- wurtzite AlN alloyed with Si at 4.17% of the metal sites and C at 4.17% of the non-metal sites, stress-free, one quasi-random Al46Si2C2N46 cell: r2SCAN+rVV10 (remark: this method missed its lab check) optical permittivity perpendicular to c 4.29, optical permittivity along c 4.48
- H-covered Si(001)-2×1, strained by +3.0% in its plane, neutral Al atom on Si's site, 2.51 nm² cell: rev-vdW-DF2//r2SCAN+rVV10 (remark: r2SCAN+rVV10 missed its lab check) segregation energy from the ninth atomic layer to the top atomic layer (negative if favourable) 0.12 eV, segregation energy from the ninth atomic layer to the second atomic layer (negative if favourable) 0.02 eV, segregation energy from the ninth atomic layer to the third atomic layer (between the dimer rows) (negative if favourable) -0.23 eV, segregation energy from the ninth atomic layer to the third atomic layer (under a dimer row) (negative if favourable) 0.24 eV, segregation energy from the ninth atomic layer to the fourth atomic layer (between the dimer rows) (negative if favourable) -0.12 eV, segregation energy from the ninth atomic layer to the fourth atomic layer (under a dimer row) (negative if favourable) 0.17 eV
- threefold-coordinated Ga atom with one dangling bond and three N neighbours, near the interface between SiO₂ and GaN(11̄00), 0.7 Å into the GaN from interface 2, total charge 0, reaction: Ga• + H2 → Ga-H + H: r2SCAN+rVV10 (remark: one path at one site in one model; a doubtful saddle; no saddle lies above both ends; the end was held apart, and is no minimum; not checked against measurements) reverse barrier 0.00 eV
- α-cristobalite SiO₂(101) with 4.9 single Si-OH groups per nm², reaction O-SiMe2(NMe2)* + O3 → O-SiMe(NMe2)(CH2-OOOH)* (oxidant's insertion; following O-H* + SiMe2(NMe2)2 → O-SiMe2(NMe2)* + HNMe2; the grafted Si is bonded to one O of the surface), 1.63 nm² cell: r2SCAN+rVV10 zero-point correction to the transition-state energy (relative to the separated reactants) -0.14 eV, zero-point correction to the reaction energy (from the separated reactants to the product) 0.13 eV